First-principles data

vdW-DF3-opt1 gives MoPt2-type VNi2 (+2.4% biaxial strain in the (001) plane) a DOS within ~0.2 eV of EF of 0.926 states/eV per atom and a Fermi-surface average of vF of 3.329 10⁵ m/s.

SCAN+rVV10 predicts that NiCuAl4 (P3m1, #156) (-3% biaxial strain in the (10-10) plane) has a DOS within ~0.2 eV of EF of 0.311 states/eV per atom.

SCAN predicts that Mg3GaSn4 (Pmmm) has a DOS within ~0.2 eV of EF of 0.413 states/eV per atom.

HSEsol gives MgCd3Ga5 (Fmm2, #42) (+1.2% shear strain between [100] and [001]) a DOS within ~0.2 eV of EF of 0.321 states/eV per atom.